We ran EAM (force field) on Pt2Pd3 (I4/mmm, tetragonal) (biaxial ε∥ = +1.5%, (110) plane) (remark: without LO-TO splitting) and found that its highest Γ-point phonon frequency is 190 cm⁻¹.